Simulation summary

Q: What does HSE give for RuTaGe (space group P-6m2)?
A: The elastic Debye temperature θD is 375.7 K.

Task: estimate the GGA-PBEsol result for InBPAs (space group P3m1).
Answer: elastic Debye temperature θD 374.4 K

Task: estimate the HSE result for Mg3Co2Cu (space group Cmmm).
Answer: elastic Debye temperature θD 483.4 K

Q: What does GGA-PBEsol give for Zn2CdMgSe4 (space group P-42m)?
A: The elastic Debye temperature θD is 233.8 K.

Q: What does GGA-PBEsol give for ordered Mg0.5Zn0.5Lu (space group Fm-3m)?
A: The elastic Debye temperature θD is 230.7 K.

Task: estimate the HSEsol result for FeY3Sb (space group Pm-3m).
Answer: elastic Debye temperature θD 255.9 K

Q: What does GGA-PBEsol give for ZnCaOTe (space group P6_3mc)?
A: The elastic Debye temperature θD is 279.4 K.

Task: estimate the MACE-MPA-0 (machine-learned potential) result for WTa7N8 (space group P-3m1).
Answer: elastic Debye temperature θD 500.8 K

Task: estimate the GGA-PBEsol result for K2RbH2F (space group I4/mmm).
Answer: elastic Debye temperature θD 271.1 K

Task: estimate the GGA-PBEsol result for InTl3K2I6 (space group C2).
Answer: elastic Debye temperature θD 107.5 K

Task: estimate the DFT-LDA result for CaCdO2 (space group R-3m).
Answer: elastic Debye temperature θD 455.6 K

Q: What does GGA-PBEsol give for ordered Ba0.2Ca0.8O (space group C2/m)?
A: The elastic Debye temperature θD is 508.6 K.